First-principles data

At the GGA-PBEsol level, a (100) slab of ZrY (Pbcm, orthorhombic) shows a work function φ of 2.78 eV.